First-principles data

formula, symmetry, system, functional, remark, result
AlY₃O₆, "Cm, no. 8", "(001) in-plane biaxial strain of +2.4%, no out-of-plane cell relaxation", GGA-PBE, doubtful, harmonic average of the effective mass of holes over crystal directions 3.916 m_e
SnSi₁₁, "Cm, no. 8", -, r²SCAN, -, harmonic average of the effective mass of holes over crystal directions 0.214 m_e
ordered InGa₀.₅Al₀.₅O₃, "R3, no. 146", -, LDA, -, harmonic average of the effective mass of holes over crystal directions 1.920 m_e
WSe2, -, "sheet, -0.5% biaxial strain in its plane", r2SCAN+rVV10, -, "harmonic average of the effective mass of holes over crystal directions 0.425 m_e; strain energy per atom 0.837 meV/atom; average in-plane stress σ2D (+ tensile, − compressive) -0.808 N/m"
GeC₃O₈, "C2, no. 5", "(001) in-plane biaxial strain of +4.5%, no out-of-plane cell relaxation", LDA, -, harmonic average of the effective mass of holes over crystal directions 2.110 m_e
Sn₅MgO₆, "Cm, no. 8", at 5 GPa, PBE+D3(BJ), doubtful: the gap is so narrow that the bands may be inverted, harmonic average of the effective mass of holes over crystal directions 0.690 m_e
KCrAs2S7, C2, -, GGA-PBEsol, doubtful, harmonic average of the effective mass of holes over crystal directions 3.415 m_e
ZrCdO₂Br₂, "P4mm, no. 99", at 1 GPa, r2SCAN+rVV10, doubtful, harmonic average of the effective mass of holes over crystal directions 1.559 m_e
GaN, -, freestanding sheet, GGA-PBEsol, -, harmonic average of the effective mass of holes over crystal directions 1.211 m_e
ferruccite (NaBF₄), "Cmcm, no. 63", -, PBE+D3(BJ), doubtful, harmonic average of the effective mass of holes over crystal directions 6.203 m_e
Ga₃PAsSb, "Imm2, no. 44", -, revPBE+D3(BJ), -, harmonic average of the effective mass of holes over crystal directions 0.094 m_e; polycrystalline shear modulus in the Voigt-Reuss-Hill approximation 40.86 GPa; isotropic Young's modulus in the Voigt–Reuss–Hill (VRH) scheme 102.7 GPa; ν_VRH 0.256; empirically estimated Vickers hardness 6.170 GPa
Cu2GaAlSe4, I-4, -1.5% uniaxial strain along [100], GLLB-SC, -, harmonic average of the effective mass of holes over crystal directions 0.299 m_e
InSc₂YN₄, "Pmm2, no. 25", -2% (001) biaxial strain, GGA-PBEsol, -, harmonic average of the effective mass of holes over crystal directions 0.460 m_e; strain energy per atom 13.32 meV/atom; mean in-plane stress σ∥ (positive = tensile) -8.640 GPa
B₁₂PbSn, "P4/mmm, no. 123", -, PW91, doubtful, harmonic average of the effective mass of holes over crystal directions 0.411 m_e
In₂AlGa₃N₆, "P31m, no. 157", uniaxial [11̄00] strain of +3%, PW91, -, harmonic average of the effective mass of holes over crystal directions 0.376 m_e
ZnN₂O₆, "Pa3̄, no. 205", -, GGA-PBEsol, -, harmonic average of the effective mass of holes over crystal directions 3.402 m_e
PbGeO₃, "R32, no. 155", -, r2SCAN+rVV10, -, harmonic average of the effective mass of holes over crystal directions 0.724 m_e
GeSi3, Pmn21, +0.75% biaxial strain in the (001) plane, GFN1-xTB (tight binding), -, harmonic average of the effective mass of holes over crystal directions 0.259 m_e; strain energy per atom 0.980 meV/atom; mean in-plane stress σ∥ (positive = tensile) 0.919 GPa
ordered Ba₀.₅Ca₀.₅Mo₀.₅W₀.₅O₄, "I4̄, no. 82", -, GGA-PBEsol, doubtful, harmonic average of the effective mass of holes over crystal directions 2.553 m_e
Cd₆S₂SeTe₃, "Cm, no. 8", -2% (001) biaxial strain, LDA, -, harmonic average of the effective mass of holes over crystal directions 0.145 m_e; strain energy per atom 5.109 meV/atom; mean in-plane stress σ∥ (positive = tensile) -1.349 GPa
Sc₂LuLaO₆, "P3̄m1, no. 164", -, GGA-PBE, -, harmonic average of the effective mass of holes over crystal directions 2.048 m_e
Sn₃MgO₄, "P4mm, no. 99", at 1 GPa, SCAN, -, harmonic average of the effective mass of holes over crystal directions 0.985 m_e
AlF3, Pm-3m, -, r2SCAN+D3(BJ), doubtful, harmonic average of the effective mass of holes over crystal directions 2.266 m_e
WMo3S4Se4, Cm, +4.5% uniaxial strain along [001], LDA, -, harmonic average of the effective mass of holes over crystal directions 0.706 m_e
SrHfO3, Imma, +1.5% biaxial strain in the (001) plane, GGA-PBE, doubtful, harmonic average of the effective mass of holes over crystal directions 2.187 m_e
Al₂GaScO₆, "R3, no. 146", -, SCAN, doubtful, harmonic average of the effective mass of holes over crystal directions 1.260 m_e
alpha-Si₃N₄, -, -1% (0001) biaxial strain, GFN1-xTB (tight binding), -, harmonic average of the effective mass of holes over crystal directions 2.429 m_e
AlBN₂, "R3m, no. 160", +2% (0001) biaxial strain, WC, -, harmonic average of the effective mass of holes over crystal directions 0.636 m_e
Ga3PAs2, Cm, -1.2% uniaxial strain along [001], GLLB-SC, -, harmonic average of the effective mass of holes over crystal directions 0.166 m_e
GaAl2BN4, Fmm2, -, mBJ, doubtful, harmonic average of the effective mass of holes over crystal directions 0.652 m_e
ordered Ga₀.₇₅Al₀.₂₅N, "Amm2, no. 38", uniaxial [010] strain of +2%, GGA-PBEsol, -, harmonic average of the effective mass of holes over crystal directions 0.439 m_e; strain energy per atom 3.740 meV/atom; applied uniaxial stress (σ > 0 for tension) 5.443 GPa
Hf₃Ge₃N₈, "P6̄, no. 174", -, r²SCAN, -, harmonic average of the effective mass of holes over crystal directions 1.370 m_e